Computed values

TiFePt2, (100) film, about 8 Å thick ({110} on the underlying tetragonal axes), with Mn for the outermost Fe by DFT (r2SCAN) (remark: doubtful) -> magnetic moment 0.7 Bohr magnetons per atom
LuBi2O4I (P4/mmm), cadmium on the lutetium site, 1 of 4 replaced by hybrid DFT (HSE06) (remark: doubtful) -> total spin moment per cell 0.000 Bohr magnetons, largest atomic spin magnetic moment 0.000 Bohr magnetons
SrAg4 (I4/mmm), neutral Ag vacancy (8-fold site), 25-atom cell by MS1 -> density of states within about 0.4 eV of the Fermi energy 0.337 states/eV per atom
Y2VIr3 (R-3m), neutral V vacancy, 24-atom cell, from the pure elements by DFT (r2SCAN) -> E_form 2.2 eV
CoPt (R3m), nickel on the cobalt site (site 3 of 4), with 25% nickel by DFT (PBEsol) -> unit cell dimension a 2.661 angstrom, lattice parameter c 51.27 angstrom, ⟨dNN⟩ (dopant site, 12-fold coordination) 2.558 angstrom, relative change in volume per atom 0.103 %
ullmannite-type IrSbSe (P213) by DFT (PBEsol) -> lowest photon energy hν with α ≥ 10 μm⁻¹ 1.702 eV, reflectance R at λ = 589 nm 52.17 %, refractive index at 589 nm 5.747, refractive index at 193 nm 1.563, imaginary refractive index (193 nm) 2.538
Al2B3N5 (I-4m2), Ga substituting for B (site 2 of 2), 16.7% Ga by WC -> computed width of the largest electronic gap close to EF 2.657 eV, computed highest occupied to lowest unoccupied eigenvalue gap 2.657 eV
lead tetraborate (PbB4O7) (Pmn2_1), indium on the lead site, 1 of 4 replaced by DFT (r2SCAN) -> substitution energy 1.2 eV
Y5S6 (C2/m), neutral vacancy on the yttrium sublattice (site 2 of 3), sulfur-rich, 33 atoms/cell by DFT (r2SCAN) -> E_form -3.0 eV
wolframite-type ScNbO4 (P2/c), Cd substituting for Nb, 1 in 4 by DFT (r2SCAN) -> total spin moment per cell 3 Bohr magnetons, largest atomic spin magnetic moment 0.758 Bohr magnetons
nickel monosilicide (NiSi) (Pmmn) by DFT-LDA -> density of states within about 0.4 eV of the Fermi energy 0.286 states/eV per atom
Mg6Ga2N(111) (Fm-3m), slab thickness = 9.9 Å by MS-PBEl -> density of states within about 0.2 eV of the Fermi energy 0.480 states/eV per atom